r²SCAN run on Ca3Cu2Sn3 (C2/m) finished: E_form = -0.47 eV per atom
r²SCAN run on Na5InGe2 (P21/m) finished: E_form = -0.17 eV per atom
r2SCAN+rVV10 run on K2LiBiCl6 (P2_1/c) finished: E_form = -1.87 eV per atom
r²SCAN run on Ti4SiN2S (P-6m2) finished: E_form = -1.50 eV per atom
r²SCAN run on Ba7Pt2Au2In (I4/mmm) finished: E_form = -0.63 eV per atom
r²SCAN run on GaPu3S6 (Cmc2_1) finished: E_form = -1.84 eV per atom
r2SCAN+U+rVV10 run on Cs2MoSCl5 (I4mm) finished: E_form = -1.55 eV per atom
r²SCAN run on NbRh5In4 (P4/mmm) finished: E_form = -0.49 eV per atom
r²SCAN run on Mg5Ag6 (Immm) finished: E_form = -0.11 eV per atom
r²SCAN run on ScMg5Ag4 (P4/mmm) finished: E_form = -0.17 eV per atom
r²SCAN run on Rh4CuZn3 (I4/mmm) finished: E_form = -0.28 eV per atom
r²SCAN run on Au6Zn (P4/mmm) finished: E_form = -0.02 eV per atom